Formula	Symmetry	Case	Theory	Result
ordered Cd0.5Hg0.5S0.5Se0.5	#25	-	PBEsol+D3(BJ)	atomic volume 26.0 Å^3/atom
HfSiS4	#141	-	DFT (PBEsol)	lowest zone-center optical phonon frequency (negative if imaginary) -53.27 1/cm; average high-frequency dielectric constant 8.805; long-wavelength refractive index n∞ averaged over polarisation directions 2.967; refractive index difference ne − no 0.272
ScSnTe	#129	+0.5% (001) biaxial strain	DFT (PBEsol)	calculated bandgap 0.00 eV
Li2CrOF5	#8	-	PBEsol+U	calculated bandgap 2.36 eV